Co2Mn (space group #63), (0 0 1) surface plane, 5.8 Å slab | PET-OMat-S (machine-learned potential) | E_surf 2.46 J m-2
CdVO3 (space group Pnma), (100) surface, 7.1 Å film | PBEsol | E_surf 0.61 J m-2
Be2MgSe3 (space group #9), (0 1 0) surface plane, 11.5 Å slab | PET-MAD-S 1.6 (machine-learned potential) | E_surf 0.53 J m-2
Ag2Au3Zn2 (space group #12), (0 0 1) surface plane, 12.6 Å slab | HISS (remark: doubtful: it includes the strain energy of another functional's geometry) | E_surf 1.26 J m-2
AgCuNiSn (space group #40), (0 1 0) surface plane, 4.5 Å slab | WC (remark: doubtful: it includes the strain energy of another functional's geometry) | E_surf 0.97 J m-2
Mg5Y (space group #155), (10-10) surface plane, 9.6 Å slab | r2SCAN (remark: doubtful: it includes the strain energy of another functional's geometry) | E_surf 0.86 J m-2
AgCsSe4 (space group #19), (1 0 0) surface plane, 8.6 Å slab | SevenNet-l3i5 (machine-learned potential) | E_surf 0.12 J m-2
FeSc5Zn4 (space group #123), (1 1 0) surface plane, 4.6 Å slab | HSE12 (remark: doubtful: it includes the strain energy of another functional's geometry) | E_surf 1.60 J m-2
AlAs3In4N2 (space group #160), (11-20) surface plane, 5.9 Å slab | r2SCAN | E_surf 0.58 J m-2
In4HgSe3 (space group Pmn21), (010) surface, 8.0 Å film | r²SCAN+D4 (remark: doubtful: it includes the strain energy of another functional's geometry) | E_surf 0.30 J m-2
CoCuTi6 (space group #139), (1 0 0) surface plane, 6.3 Å slab | r²SCAN+rVV10 | E_surf 2.17 J m-2
Cu2SnZr (space group #194), (10-10) surface plane, 7.4 Å slab | r²SCAN+SOC (remark: doubtful: it includes the strain energy of another functional's geometry) | E_surf 1.80 J m-2
As2CrCuSr (space group #119), (1 0 0) surface plane, 4.0 Å slab | r²SCAN+rVV10 (remark: doubtful: it includes the strain energy of another functional's geometry) | E_surf 0.90 J m-2
ScSe2Y (space group #160), (11-20) surface plane, 9.6 Å slab | LDA (remark: doubtful: it includes the strain energy of another functional's geometry) | E_surf 1.13 J m-2
CuTaTi (space group #129), (1 0 0) surface plane, 9.5 Å slab | EAM (force field) | E_surf 1.88 J m-2
Pd4Ti4Zn (space group #139), (0 0 1) surface plane, 5.7 Å slab | vdW-DF-cx (remark: doubtful: it includes the strain energy of another functional's geometry) | E_surf 2.26 J m-2
RhSbY (space group #216), (1 1 0) surface plane, 4.6 Å slab | N12 | E_surf 1.06 J m-2
Ca2FeN2 (space group #12), (0 0 1) surface plane, 16.9 Å slab | HSE06 (remark: not the ground state; doubtful: it includes the strain energy of another functional's geometry) | E_surf 1.30 J m-2
Al5NiSc3 (space group #189), (10-10) surface plane, 11.6 Å slab | LDA (remark: doubtful: it includes the strain energy of another functional's geometry) | E_surf 1.74 J m-2
ZrIn2Al (space group I4/mmm), (100) surface, 8.2 Å film | SCAN+rVV10 (remark: doubtful: it includes the strain energy of another functional's geometry) | E_surf 1.56 J m-2
Mo3Nb2Ta (space group #123), (1 0 1) surface plane, 12.1 Å slab | PBEsol | E_surf 3.32 J m-2
BiCuSe3Sr (space group #11), (0 1 0) surface plane, 8.2 Å slab | optB88-vdW (remark: doubtful: it includes the strain energy of another functional's geometry) | E_surf 0.60 J m-2
BaSn5Te6 (space group #12), (0 1 0) surface plane, 20.4 Å slab | r²SCAN+SOC (remark: doubtful: it includes the strain energy of another functional's geometry) | E_surf 0.31 J m-2
half-Heusler CoSnTa (space group #216), (1 1 0) surface plane, 8.3 Å slab | PBEsol | E_surf 2.45 J m-2